Calculated properties

With r²SCAN, we obtain for H_i in a-Ga2O3 (remark: a learned potential made the glass; not checked against measurements) a standard deviation over sites of the lowest single-hop barrier (charge +1, the proton moves to another O) of 0.21 eV and a standard deviation over sites of the lowest single-hop barrier (charge -1, from H on metal to a hydroxyl) of 0.40 eV.